ZnInGaO4 (space group R3m), Si on Ga's site, ordered model, charge +1, no free-carrier scattering, 1e20 defects/cm³, averaged over directions / HSE06 (partly with r2SCAN force constants) + T-matrix and Boltzmann transport (remark: the same calculation in r2SCAN missed its lab check on dopants that give free carriers; the defect's scattering is probably a little low; the real, disordered material conducts heat much less well) / lattice thermal conductivity at 300 K with defect scattering from force-constant changes only: 24.3 W m-1 K-1